Formula  Space group  System  Functional  Remark  Result
Ba$_{2}$PdCuAl$_{6}$  R-3m, #166  neutral vacant Cu site (VCu), 40 atoms per supercell  r2SCAN meta-GGA  -  DOS within ~0.4 eV of E$_{F}$ 0.312 states/eV per atom
(0 1 0) MgCd$_{3}$S$_{3}$Se surface  Cm, #8  10.3-Å-thick slab  r2SCAN meta-GGA  -  E$_{surf}$ 0.48 J m⁻²
(0 1 0) Ga$_{2}$Al$_{3}$AsSb$_{4}$ surface  Cm, #8  8.6-Å-thick slab  rMS-RPBEl  doubtful: it includes the strain energy of another functional's geometry  E$_{surf}$ 0.50 J m⁻²
Cd$_{2}$Zn$_{3}$STe$_{4}$  R3m, #160  -  r2SCAN+rVV10  -  directionally averaged hole effective mass (harmonic mean) 0.246 m₀
CuNb2O6  P-1  -  PBEsol+SOC  not the ground state  largest atomic spin magnetic moment 0.591 Bohr magnetons; maximum absolute local orbital moment 0.045 Bohr magnetons
molybdenum  Im-3m, #229  substitutional Cd (CdMo), 1/32 substitution  DFT-LDA  doubtful: it includes the strain energy of another functional's geometry  ΔE$_{sub}$ 1.41 eV
(1 0 1) rubidium hexaiodopalladate surface  I4/m, #87  19.0-Å-thick slab  BLYP  -  calculated band gap 0.38 eV
cuprous phosphide  P6$_{3}$cm, #185  neutral vacant Cu site (VCu) (site 3 of 4), P-rich case, periodic cell with 24 atoms  HSE06 hybrid DFT  doubtful: it includes the strain energy of another functional's geometry  energy of formation -0.15 eV